Within r2SCAN+rVV10, RaLiN (#62) is found to have a bulk modulus of 41 GPa.
Pd6ZrSc (#123) was studied in r2SCAN meta-GGA, where its bulk modulus equals 173 GPa.
Within r2SCAN+rVV10, Li2PdH6 (Fm-3m) is found to have a bulk modulus of 33 GPa.
Within r2SCAN+rVV10, GaCuGe2P4 (#7) is found to have a bulk modulus of 93 GPa.
Hf2MnS4 (#227) was studied in r2SCAN meta-GGA, where its bulk modulus equals 91 GPa.
hafnium silicon telluride (HfSiTe) (#129) was studied in r2SCAN+rVV10, where its bulk modulus equals 54 GPa.
Within r2SCAN meta-GGA, Sc2Au2SnSi (R3m) is found to have a bulk modulus of 107 GPa.
Within r2SCAN meta-GGA, BiKO2 (#15) is found to have a bulk modulus of 33 GPa.
Within r2SCAN meta-GGA, Sr6TeO6F6 (#148) is found to have a bulk modulus of 86 GPa.
Within r2SCAN meta-GGA, La4Ti3O12 (R-3) is found to have a bulk modulus of 165 GPa.
Within r2SCAN+rVV10, AlBe2MgAgTe5 (#1) is found to have a bulk modulus of 51 GPa.
Within r2SCAN meta-GGA, Pd3Se2 (#155) is found to have a bulk modulus of 98 GPa.